First-principles data

r²SCAN+U run on Ni2Pt3O8 (space group C2/m) finished: calculated minimum direct band gap = 1.64 eV, calculated band-gap energy (incl. SOC) = 1.60 eV